Al(CH3)ClF_ads → Al(CH3)F_ads + Cl_ads on aluminum-terminated Al3Ti(110) was studied in r2SCAN+rVV10//rev-vdW-DF2 (remark: this method puts whole depositions too far uphill), where its reaction energy relative to isolated adsorbed species, without coadsorbate interactions equals 0.26 eV. A germanium atom occupying a carbon lattice site (GeC) in 4H-SiC (4H, C(h) site, neutral defects at 1×10²⁰ cm⁻³, directionally averaged) was studied in HSE06 (partly with r2SCAN force constants) + T-matrix and Boltzmann transport (remark: the same calculation in r2SCAN missed its lab check), where its phonon thermal conductivity k_ph at room temperature for a Casimir length of 20 nm equals 25.1 W/(m K), its phonon thermal conductivity k_ph at room temperature for a Casimir length of 100 nm equals 52.7 W/(m K) and its phonon thermal conductivity k_ph at room temperature for a Casimir length of 1000 nm equals 90.9 W/(m K). A scandium atom occupying a silicon lattice site (ScSi) in Si2ON2 (Cmc21, #36) was studied in r2SCAN with HSE06 band edges + a polaron self-interaction correction (remark: less sure for a partly filled d or f shell; the host's gap may be too narrow; this method missed its lab check), where its acceptor level (0/-) above E_v equals 1.39 eV and its acceptor level (0/-) below E_c equals 5.23 eV. the Σ13 (510)[001] symmetric tilt grain boundary in diamond-cubic C was studied in r2SCAN (remark: a lower structure may exist), where its minimum C-C distance equals 1.48 Å. A surface W atom (bonded to 10 W, and to C of the adsorbate; 0.1 Å above the adsorbate-free surface's top heavy atom) beside intact adsorbed 1,3-dimethylimidazol-2-ylidene on pristine W(110) (coverage 0.88 × 10¹⁴ cm⁻²) was studied in r2SCAN on r2SCAN+rVV10 geometries, where its ground-state Bader charge of W equals 0.33 e and its final-state partial charge on W from Bader analysis, including the charge of the core hole equals -0.28 e. Within B3LYP-D4/C-PCM, the third transition state in the aqueous oxidation of the Ge-Sn bond of GeF3-SnH3 (a cluster model of GeSn) by H2O2 (3 further explicit waters, etchant at 1 mol/L, multistep oxidation; at this point: Sn-O forms, Ge-Sn breaks and Ge-O breaks) is found to have an internuclear distance of the scissile Ge–Sn bond to the leaving group of 3.033 Å and an imag. freq. (abs. value) of 143 1/cm. BCl3 adsorbed on amorphous Si3N4 film surface with NH2 and NH site densities of 4.3 and 4.3 nm⁻², respectively (1.16 nm² supercell, gas pressure 10 Pa) was studied in transition-state theory on optB88-vdW//r2SCAN+rVV10 (remark: not checked against measurements; includes a surface proton's move; one patch of a glass that a learned potential made; the slab has a lower form), where its log10 of the equilibrium fractional coverage by the intact molecule at 250 °C, ignoring reactions equals 0.0. Within HSE06 on r2SCAN geometries, an O atom (bonded to 2 In and 1 Ga; 2.97 Å from the defect) at an O vacancy (charge +2; the missing O was bonded to 1 In and 3 Zn; nearest metals Zn at 2.0 Å, Zn at 2.1 Å, In at 2.3 Å, Zn at 2.6 Å and In at 3.2 Å) in amorphous-phase InGaZnO4 (remark: such values missed their lab check; a learned potential made the glass; the sign means little, as η is near 1) is found to have a ¹⁷O quadrupolar coupling constant C_Q of 3.91 MHz. Zn/O co-substituted zinc-blende AlN with cation-site Zn and anion-site O fractions of 2.08% and 2.08% respectively (fully relaxed, single Al47ZnN47O SQS) was studied in r2SCAN+rVV10, where its crystal volume per cation-sublattice site equals 20.84 Å^3. Within ωB97M-V//ωB97X-D3(BJ), the gas-phase ion-pair formation e⁻ + Mo(NtBu)2Me2 → Mo(NtBu)Me2⁻ + NtBu⁺ (rearranged) + e⁻ (remark: not checked against measurements; a ground state's spin is unsure) is found to have a thermodynamic threshold (T = 0 K) of 10.12 eV. Within ωB97M-V/SMD//B3LYP-D4 with 12 explicit outer waters, H⁺ release from C4H7NO4 forming C4H6NO4⁻ in aqueous medium (ligand, in any protonation state: L-aspartate) (remark: the method's mean absolute error on like measurements is 1.1 log units) is found to have an acid dissociation constant (pKa) at 25 °C of 3.8 and a standard Gibbs energy of reaction (Δ_rG°) at 25 °C of 21.8 kJ mol⁻¹. the gas-phase dissociative electron attachment e⁻ + Hf(NMe2)2(OEt) → Hf(NMe2)2⁻ + OEt was studied in B2GP-PLYP-D3(BJ)//ωB97X-D3(BJ) (remark: not checked against measurements; a structure keeps a stray imaginary mode), where its thermodynamic threshold (T = 0 K) equals 5.06 eV. Within rev-vdW-DF2//r2SCAN+rVV10, the reaction H* + H* → H2(g) (recombinative desorption) at two neighbouring top atoms (Ga-H and Ga-H) on H-covered GaN(0001), strained by −1.5% in its plane (0.75 ML H coverage, 1.02 nm² surface cell) (remark: not checked against measurements) is found to have an energy of reaction to the separated products of 2.23 eV, a reaction energy to the adsorbed products, before desorption of 2.08 eV and a desorption energy E_des (gaseous product) of 0.15 eV. one S atom on free-standing pristine monolayer h-BN (where it lands) was studied in r2SCAN+rVV10, where its highest harmonic wavenumber of the guest with the sheet frozen equals 351 1/cm, its 2nd highest harmonic wavenumber of the guest with the sheet frozen equals 117 1/cm and its wavenumber of the guest's 3rd highest vibration in the harmonic approximation (sheet immobilized) equals 111 1/cm. the gas-phase electron-impact dissociative ionization RhCl(NH2) + e⁻ → NH2⁺ + RhCl + 2e⁻ was studied in r2SCAN-D4//ωB97X-D3(BJ) (remark: not checked against measurements; a ground state's spin is unsure), where its thermodynamic threshold (T = 0 K) equals 13.67 eV. Within r2SCAN + Boltzmann transport with a constant mean free path, Heusler LiAg2In (Fm-3m) (r2SCAN structure) (remark: this method missed its lab check) is found to have an effective carrier density derived from the magnitude of the averaged Hall coefficient at 295 K of 9.72 ×10²² cm⁻³ and a Hall mobility per nm of mean free path at 295 K of 0.675 cm²/(V s).